DFT results

[PBEsol] ordered In0.25Al0.75, film with its surfaces parallel to the (0001) planes, about 8 Å thick (remark: doubtful): average DOS within approximately ±0.2 eV of the Fermi level = 0.530 states/eV per atom
[PBE] Mo1 N3 W2(010) (Cm), 7.2 Å film: average DOS within approximately ±0.2 eV of the Fermi level = 0.615 states/eV per atom